Q: What does rev-vdW-DF2//r²SCAN+rVV10 give for the reaction O-H* + Ru(cymene)(chd) → O-Ru(chd)(cymene·H)* (Ru(cymene)(chd) = (1,3-cyclohexadiene)(p-cymene)ruthenium) at a full inhibitor layer of (dimethylamino)trimethylsilane (bound by SiMe3(NMe2) + H* → SiC3H9* + C2H7N; 2.8 per nm²) on amorphous SiO2 with 4.1 OH per nm² (1.45 nm² cell) (remark: not checked against measurements; from a constrained structure, not a true saddle; includes a rearrangement of the surface; one patch of a glass that a learned potential made; the slab has a lower form)?
A: The apparent activation energy relative to the separated reactants is 4.15 eV, the activation barrier from the adsorbed state is 4.73 eV and the transition-state destabilization by the inhibitor (positive if raised), inhibited minus uninhibited surface at their respective best sites is 3.89 eV.